Calculations on tetragonal CuIrW2 (space group #139) with DFT (PBEsol) yield a K0 of 300 GPa.

With hybrid DFT (HSE06), we obtain for monoclinic Al8P3As4Sb (space group #6) a calculated bandgap of 1.3 eV.

Calculations on monoclinic Ga2InAgLa (space group #5) with hybrid DFT (HSE06) yield a volume per atom of 22 A^3/atom.

With DFT (r2SCAN), we obtain for trigonal Pd2IrMg6 (space group #164) a volume per atom of 17 A^3/atom.

Calculations on rhombohedral Ca2NaKBr6 (space group #146) with MACE-MPA-0+D3(BJ) (machine-learned potential) yield a wavenumber of the lowest-lying optical phonon at the Brillouin zone centre (negative if imaginary) of 43.45 cm-1.

Calculations on tetragonal Hg2Cd2MgSe5 (space group #119) with r2SCAN+SOC yield a calculated bandgap of 0.4 eV.

Calculations on monoclinic FeGa2AsS3 (space group #8) with SevenNet-0 (machine-learned potential) (remark: not the ground state) yield a volume per atom of 23 A^3/atom.

Calculations on cubic Rh2LiGe (space group #225) with AM05 yield a volume per atom of 12 A^3/atom.